Formula	System	Functional	Length of the breaking Ti–Cl bond [Å]	Breaking-bond Ti-Cl MBO	Breaking-bond distance r(H–H) [Å]	MBO of the breaking H–H bond	Length of the developing titanium–hydrogen bond [Å]	Mayer bond order of the incipient Ti···H bond
transition state of the gas-phase protolysis TiHCpCl2 + H2 → TiH2CpCl + HCl	on the S = 0 spin surface	ωB97X-D3(BJ)	3.49	0.11	1.63	0.08	1.72	0.85